Simulation summary

We ran r2SCAN on tetragonal LiMgAgTe₂ (lithium magnesium silver telluride) (I-4m2, No. 119) and found that its me* is 0.17 m_0.
When hexagonal Ta₂Si (tantalum silicide) (P6₃/mmc, No. 194) is calculated with r2SCAN, the average volume per atom is 16 Å³/atom.
When tetragonal SnSe₂ (tin selenide) (I-42d, No. 122) is calculated with PBEsol (remark: without LO-TO splitting), the maximum zone-center phonon frequency (no LO-TO splitting) is 238 cm-1.
When TiTaCr4 (F-43m) is calculated with r2SCAN, the unit-cell edge length a is 6.856 Å, the ρ_calc is 9.004 g/cm3, the average distance from each atom to its closest neighbor is 2.563 Å, the d_min(Ti–first shell) is 2.842 Å and the maximum distance from Ti to its first-shell neighbors is 2.969 Å.
We ran r2SCAN+D3(BJ) on monoclinic SrAgO₂ (strontium silver oxide) (C2/m, No. 12) (uniaxial [001] strain of -1.2%) (remark: without LO-TO splitting) and found that its maximum zone-center phonon frequency (no LO-TO splitting) is 526 cm-1.
We ran MACE-MPA-0+D3(BJ) (machine-learned potential) on hexagonal BaZnOSe (P6₃mc, No. 186) and found that its elastic modulus C44 is 26.96 GPa, its Hill-averaged Poisson ratio is 0.315, its longitudinal wave speed cL in a polycrystal is 3.995 km/s, its transverse wave speed cT in a polycrystalline solid is 2.078 km/s and its θD from elastic constants is 243.4 K.
When tetragonal Pb₅S₂Se₃ (I4/mmm, No. 139) (+3% (001) biaxial strain, out-of-plane dimension fixed) is calculated with HSE06, the average distance from each atom to its closest neighbor is 3.010 Å, the d_min(Pb–first shell) is 2.930 Å and the maximum distance from Pb to its first-shell neighbors is 3.140 Å.
When monoclinic Al₃GaSe₆ (aluminum gallium selenide) (Cm, No. 8) is calculated with r2SCAN+SOC, the ΔE_mix vs. I41md Ga₂Se₃ and I41md Al₂Se₃ is 1.479 meV/atom.
We ran DD-RSH-CAM on orthorhombic Ga₂In₂BN₅ (Imm2, No. 44) and found that its calculated Eg is 2.1 eV.
We ran r2SCAN on TaB (Cmcm) (+4.5% shear strain between [100] and [010]) and found that its lowest optical phonon frequency at Γ (imaginary shown as negative) is 166.3 cm-1.
When tetragonal intermetallic Nb₅TaIr₂ (P-4m2, No. 115) is calculated with r2SCAN, the average volume per atom is 17 Å³/atom.
We ran PBEsol on monoclinic AgAuICl (Cm, No. 8) and found that its compression modulus is 11 GPa.